Computed values

Mn2Fe5Co in R3m was studied in LDA, where its electronic density of states near the Fermi level (within about 0.4 eV) equals 1.583 states/eV per atom.
A neutral interstitial B atom (B<sub>i</sub>) in Pt<sub>3</sub>CuAl<sub>6</sub> in P3m1, trigonal (40-atom supercell) was studied in PBEsol, where its electronic density of states near the Fermi level (within about 0.4 eV) equals 0.192 states/eV per atom.